monoclinic Ca$_2$YCu$_9$ (space group C2/m, #12), neutral Cu-site vacancy (V$_{Cu}$) (site 2 of 3), 36-atom simulation cell, with respect to the elemental phases / r²SCAN+SOC (remark: doubtful: it includes the strain energy of another functional's geometry) / energy of formation: 1.1 eV
tetragonal Zr$_2$Rh$_2$Ag (100) surface (space group P4/mbm, #127), 11.2 Å thick / DFT (r2SCAN) / theoretical energy band gap: 0.0 eV
monoclinic potassium dititanate (K$_2$Ti$_2$O$_5$) (space group C2/m, #12), S dopant on an O site (S$_{O}$) (next to 1 Ti), sublattice concentration 1/20 / DFT (r2SCAN) / theoretical largest energy gap near the Fermi level: 3.281 eV / theoretical electronic gap between occupied and empty levels: 3.281 eV
tetragonal Zr$_4$PtAg (space group P4/mmm, #123) / DFT-PBEsol / volume per atom: 20 Å³ per atom
rhombohedral TiMo$_2$Si$_2$C$_5$ (space group R3m, #160), neutral Ti-site vacancy (V$_{Ti}$), 40-atom simulation cell, with respect to the elemental phases / GAM (remark: doubtful: it includes the strain energy of another functional's geometry) / energy of formation: 3.5 eV
Hf2Nb2C3 (space group C2/m), (001) surface, 16.0 Å film / rev-vdW-DF2 / work function: 3.8 eV
trigonal HfP$_2$O$_6$F$_2$ (space group P$\bar{3}$m1, #164), two-dimensional crystal, 3-layer slab / r²SCAN+D3(BJ)-ATM / electron affinity χ: 2.8 eV
trigonal Y$_2$HfN$_3$ (space group P$\bar{3}$m1, #164) / DFT (r2SCAN) / volume per atom: 13 Å³ per atom